First-principles data

r2SCAN with HSE06 band edges gives phosphorus at the tantalum position in orthorhombic Ta3N5 (space group Cmcm, no. 63) (site 8f at 0 0.13 0.56) a N_unpaired (q = +4) of 0.00, a N_unpaired (q = +3) of 1, a N_unpaired (q = +2) of 0.00 and a N_unpaired (q = 0) of 0.00. r2SCAN with HSE06 band edges gives fluorine at the oxygen position in Ruddlesden-Popper SnBa2O4 (site 4e at 0 0 0.16) a N_unpaired (q = +1) of 0.00, a N_unpaired (q = 0) of 1 and a N_unpaired (q = -1) of 0.00. r2SCAN+rVV10 with HSE06 band edges predicts that nitrogen at the selenium position in orthorhombic Y2Se3 (space group Fddd, no. 70) (site 32h at 0.12 0.37 0.21) (remark: further charges may be stable) has a N_unpaired (q = 0) of 1 and a N_unpaired (q = -1) of 0.00. r2SCAN with HSE06 band edges gives a tantalum-site vacancy in monoclinic TaLi5O5 (space group C2/m, no. 12) (remark: further charges may be stable) a N_unpaired (q = 0) of 1, a N_unpaired (q = -2) of 1, a N_unpaired (q = -3) of 0.00, a N_unpaired (q = -4) of 1 and a N_unpaired (q = -5) of 0.00. r2SCAN+rVV10 with HSE06 band edges gives antisite selenium on the zinc sublattice in tetragonal ZnMgSe2 (space group I-42d, no. 122) (remark: further charges may be stable) a N_unpaired (q = +2) of 0.00, a N_unpaired (q = +1) of 1, a N_unpaired (q = 0) of 0.00 and a N_unpaired (q = -2) of 0.00. r2SCAN with HSE06 band edges predicts that Ca vacancy in CaZr(SO4)3 (space group R3c) has a N_unpaired (q = +2) of 0.00, a N_unpaired (q = -1) of 1 and a N_unpaired (q = -2) of 0.00. r2SCAN with HSE06 band edges gives antisite germanium on the magnesium sublattice in orthorhombic Mg2GeO4 (space group Imma, no. 74) (site 4c at 0.25 0.25 0.25) (remark: further charges may be stable) a N_unpaired (q = +2) of 0.00 and a N_unpaired (q = +1) of 1. r2SCAN with HSE06 band edges gives potassium at the barium position in triclinic Ba3V2O18P4 (space group P-1, no. 2) (site 2i at 0.42 0.79 0.41) (remark: further charges may be stable) a N_unpaired (q = 0) of 1 and a N_unpaired (q = -1) of 0.00. r2SCAN with HSE06 band edges predicts that a cadmium-site vacancy in orthorhombic BeCdSe2 (space group Pna2_1, no. 33) has a N_unpaired (q = -1) of 1 and a N_unpaired (q = -2) of 0.00. r2SCAN with HSE06 band edges predicts that tin at the bismuth position in orthorhombic BiAgCa2S4 (space group Fmm2, no. 42) has a N_unpaired (q = +1) of 0.00, a N_unpaired (q = 0) of 1 and a N_unpaired (q = -1) of 0.00. r2SCAN with HSE06 band edges predicts that Si on Ga's site in GaAl3O6 (space group P-1) (remark: further charges may be stable) has a N_unpaired (q = +1) of 0.00 and a N_unpaired (q = 0) of 1. r2SCAN with HSE06 band edges predicts that a hydrogen interstitial defect in orthorhombic HgMg3O4 (space group Cmmm, no. 65) (remark: further charges may be stable) has a N_unpaired (q = +1) of 0.00 and a N_unpaired (q = 0) of 1.